DFT results

* InZn2Sc3 (space group P4/mmm, #123): SevenNet-0 (machine-learned potential) shear modulus (VRH average) 14.41 GPa, Young's modulus (Voigt–Reuss–Hill average) 40.46 GPa, elastic stiffness c11 82.62 GPa, elastic stiffness c12 63.97 GPa, elastic stiffness c13 64.67 GPa, elastic stiffness c33 80.08 GPa
* HfS2 (space group P63mc): optB88-vdW calculated Eg (direct) 1.865 eV
* ordered Mg0.5Cd0.25Hg0.25Se (space group Pm, #6): PBEsol electron effective mass m* 0.12 m_e
* Bi2TaNbO8 (space group P2): AM05 directional harmonic mean hole mass ⟨1/mh*⟩⁻¹ 0.861 m_e